Computed values

Ba4TaRu3O12 (R-3m, #166)
functional: DFT-r2SCAN
D(E) averaged from about 0.4 eV below to about 0.4 eV above E_F: 0.293 states/eV per atom
spin polarization P close to the Fermi level: -73.56 %
largest atomic spin magnetic moment: 0.679 μB

TaNbC2 (P-3m1, #164), Cl_C (next to 4 Nb and 1 Ta), 1 out of 16
functional: SevenNet-l3i5 (machine-learned potential)
substitutional energy: 1.16 eV

Nb3Ni2 (I4/mmm, #139), (110) slab, film 9.0 angstroms in thickness
functional: DFT-r2SCAN
D(E) averaged from about 0.2 eV below to about 0.2 eV above E_F: 1.095 states/eV per atom

ZrPbO4 (I41/a)
functional: DFT-PBEsol
volume per atom: 12.1 A^3/atom

AuIn3 (Pmmn), (100) surface, 10.4 Å film
functional: DFT-PBEsol
D(E) averaged from about 0.2 eV below to about 0.2 eV above E_F: 0.426 states/eV per atom

IrCu2 (P-3m1), (0001) surface, 6.3 Å film
functional: PET-OMat-S (machine-learned potential)
surface energy γ: 1.78 J/m2

Cu8In (I4/mmm, #139)
functional: DFT-HSE06
D(E) averaged from about 0.2 eV below to about 0.2 eV above E_F: 0.240 states/eV per atom

Li2NiIn (F-43m, #216)
functional: PET-OMat-S (machine-learned potential)
volume per atom: 14.8 A^3/atom

AgAuPdSn (F-43m), (110) surface, 4.6 Å film
functional: r2SCAN+rVV10
WF: 4.45 eV

CdIn2O4 (I41/amd), Mo substituting for Cd, 1 in 4
functional: DFT-r2SCAN
substitutional energy: 2.26 eV

BaLuCuS3 (Cmcm, #63)
functional: DFT-PBEsol
volume per atom: 21.6 A^3/atom

NbCr (Pm-3m, #221), (110) slab, film 8.7 angstroms in thickness
functional: rVV10
D(E) averaged from about 0.2 eV below to about 0.2 eV above E_F: 1.208 states/eV per atom

ZrTiGe2O8 (Cm, #8)
functional: LC-ωPBE
computed max. energy gap near E_F: 10.29 eV
computed E_gap (HOMO-LUMO): 10.29 eV

AgCu2 (P3112), (0001) surface, 13.0 Å film
functional: HSEsol
remark: doubtful: it includes the strain energy of another functional's geometry
surface energy γ: 1.23 J/m2

HfRh2Ga (P4/mmm, #123), Au_Rh, 1 out of 16
functional: r2SCAN+SOC
remark: doubtful: it includes the strain energy of another functional's geometry
substitutional energy: 1.93 eV

BaLaPd2Sb2 (P-3m1, #164)
functional: WC
remark: doubtful: it includes the strain energy of another functional's geometry
ΔE_f: -1.04 eV per atom